Computed values

| compound | space group | case | method | result |
|---|---|---|---|---|
| NaBaCdAs2 | Pmmm | - | HSE06 | calculated minimum direct energy gap 0.33 eV; volumetric mass density 5.24 g cm⁻³; energy relative to competing phases 74 meV per atom |
| EuNaAsS₄ | #40 | - | PBE | maximum local magnetic moment 6.70 Bohr magnetons; saturation magnetisation μ_0M_s 0.00 T; ferromagnetic stabilization energy relative to the lowest competing magnetic order -9 meV per magnetic atom |
| AlInP₂ | #115 | - | r2SCAN+rVV10 | formation energy from the elements -0.53 eV atom⁻¹ |
| NbTaLi₂Se₄ | #187 | - | HSE06 | calculated band gap 1.06 eV |
| orthorhombic CoMnSi | - | transition: Curie | PBE force theorem, mean field | mean-field Curie temperature from the magnetic force theorem 757 K |
| LiC6I | P3 | - | r²SCAN | net magnetization 0.00 μ_B/atom |
| Ni₃K₂Cs₂F₁₀ | #139 | - | r2SCAN+U | volume per atom 14.9 Å³/atom |
| CuPS₃ | #20 | - | r2SCANh | volume per atom 19.9 Å³/atom |
| YMnCo4 | F-43m | - | r²SCAN | formation energy from the elements -0.12 eV atom⁻¹ |
| NiLiN | #14 | - | r2SCAN+rVV10 | volume per atom 9.3 Å³/atom |
| VMnN | #109 | - | the learned potential PET-OMATPES, at its own relaxed structure and not DFT's | MLIP-relaxed volume 11.23 Å³/atom; ML-potential energy of formation for structures optimised with the same potential -0.699 eV atom⁻¹; ΔE_MLIP vs. competing phases (all phases MLIP-relaxed) 183 meV per atom |